DFT results

DFT-r2SCAN gives PaSc₃Ir₄Sb₄ (space group P4̄3m, #215) a bulk modulus of 134 GPa.
DFT-r2SCAN predicts that GdIrSi (space group P2₁3, #198) has a bulk modulus of 134 GPa.
DFT-r2SCAN gives Nb₂CuAl₃ (space group P6₃/mmc, #194) a bulk modulus of 163 GPa.
DFT-r2SCAN gives ScHfPt₆ (space group R3̄m, #166) a bulk modulus of 232 GPa.
DFT-r2SCAN gives Mn₂IrPd (space group P4/mmm, #123) a bulk modulus of 168 GPa.
DFT-r2SCAN predicts that Mo₁₂Mn₁₂C₅ (space group F4̄3m, #216) has a bulk modulus of 176 GPa.
r2SCAN+rVV10 predicts that CaPtO₃ (space group Cmcm, #63) has a bulk modulus of 176 GPa.
DFT-PBEsol predicts that TiNb₄Te₂S₆ (space group P6₃/mmc, #194) has a bulk modulus of 94 GPa.